Simulation summary

crystal, system, functional, remark, bond distance R(Al–O) [Å], min. Al-C bond distance [Å], maximum bond distance r_max(Al–C) [Å], aluminum–oxygen bond distance to the surface [Å], height above the topmost non-hydrogen atom of the adsorbate-free surface [Å]
amorphous Al₂O₃ surface with OH at an areal density of 7.2 nm⁻², "Al atom (bonded to O and 2 C, and to O of the surface) of intact adsorbed AlMe2(OiPr), at a coverage of 0.90/nm²", r2SCAN+rVV10, "one small patch, and a learned potential made the glass; the surface is metastable, as it has a lower form; a bond of the surface opens", 1.89, 1.96, 1.98, 1.90, 0.9
α-cristobalite SiO2(101) with 4.9 single silanols per nm², "Al atom (bonded to O and 2 C, and to O of the surface) of intact adsorbed AlMe2(OiPr), coverage 0.61 per nm²", r2SCAN+rVV10, -, 1.79, 1.95, 1.96, 1.97, 1.6
amorphous InGaZnO₄ surface with OH at an areal density of 6.9 nm⁻², "Al atom (bonded to O and 2 C, and to O of the surface) of intact adsorbed AlMe2(OiPr), at a coverage of 0.86/nm²", r2SCAN+rVV10, "one small patch, and a learned potential made the glass; the surface is metastable, as it has a lower form; a bond of the surface opens", 1.85, 1.97, 1.99, 1.78, 1.2